Simulation summary

With DFT-PBEsol, we obtain for a (100) slab of ordered Hf0.5Ti0.5Si (thickness ≈ 7 Å, indices referred to the ordered cell, Nb substituted for the outermost Ti) a mean nearest-neighbor separation of 2.483 angstrom, a vertical height h between the lowest and highest atoms of 5.782 angstrom and a minimum distance d_min from a substitution site to any atom in the rest of the slab of 2.481 angstrom.
Calculations on CsCl-type CsI(110) (9.9 Å thick layer) with DFT-PBE yield a mean nearest-neighbor separation of 4.002 angstrom, a film thickness (nucleus to nucleus) of 6.574 angstrom and a shortest interatomic distance of 3.971 angstrom.
Calculations on the (111) surface of L12 AlFe3 (Pm-3m) (8.3 Å film) with DFT-PBEsol yield a mean nearest-neighbor separation of 2.470 angstrom, a film thickness (nucleus to nucleus) of 6.629 angstrom and a shortest interatomic distance of 2.446 angstrom.
Calculations on CrWB2(010) (Amm2, orthorhombic) (7.6 Å thick layer) with DFT (LDA) (remark: doubtful) yield a mean nearest-neighbor separation of 1.973 angstrom, a film thickness (nucleus to nucleus) of 6.012 angstrom and a shortest interatomic distance of 1.724 angstrom.